DFT results

trigonal Ga₂BP₃ (space group P3m1, trigonal) | MS2 | calculated band gap: 1.26 eV
tetragonal Li₂SiN₂ (space group I4/mmm, tetragonal), same cell size and shape as Li₂CN₂ | GGA-PBEsol | calculated band gap: 0.44 eV